Simulation summary

Q: What does HSE06 give for Ba$_4$AsP in P4/mmm?
A: The volume per atom is 38.9 A^3/atom.

Q: What does PET-OMat-S (machine-learned potential) give for Cu$_2$CdSnS$_2$Se$_2$ in C2?
A: The volume per atom is 23.4 A^3/atom.

Task: estimate the PBEsol result for BaSrGa in F-43m.
Answer: electron-phonon resistivity at 300 K 74.8 μΩ-cm

Task: estimate the LAK result for Zr$_2$As in I4/mmm (+2% strain along [001], no Poisson relaxation).
Answer: density of states within about 0.2 eV of the Fermi energy 0.547 states/eV per atom

Q: What does PBEsol give for HfCuNi in I4mm?
A: The theoretical E$_{gap}$ is 0.00 eV.

Task: estimate the PBEsol result for WAu$_5$ in P2/m.
Answer: density of states within about 0.4 eV of the Fermi energy 0.829 states/eV per atom

Q: What does r2SCAN give for 4H-SiC in P63mc?
A: The theoretical minimum direct band gap is 3.790 eV.
When SiC (cubic, F-43m) is measured, the smallest direct gap is 6.0 eV (300 K).

Q: What does PET-OMat-S (machine-learned potential) give for YScC in P2/m (+2.4% uniaxial strain parallel to [010]) (remark: without LO-TO splitting)?
A: The maximum zone-center phonon frequency (no LO-TO splitting) is 511 cm^-1.

Q: What does r2SCAN give for AgTlSnCl$_5$F in P1?
A: The ρ$_{calc}$ is 4.224 g/cc, the mean nearest-neighbour (NN) spacing is 2.388 Å, the a-axis length is 6.482 Å, the unit-cell parameter b is 6.529 Å, the lattice parameter c is 6.542 Å and the average F nearest-neighbor distance is 1.993 Å.

Q: What does OFR2 give for TiPdNiAl in F$\bar{4}$3m?
A: The density of states within about 0.2 eV of the Fermi energy is 0.837 states/eV per atom and the average Fermi velocity is 3.040 10⁵ m/s.

Q: What does PBEsol give for α-germanium?
A: The density of states within about 0.4 eV of the Fermi energy is 0.041 states/eV per atom.

Q: What does TM give for BeOsSn in I4mm (remark: doubtful: the gap is so narrow that the bands may be crossed or inverted)?
A: The theoretical E$_{gap}$ is 0.09 eV.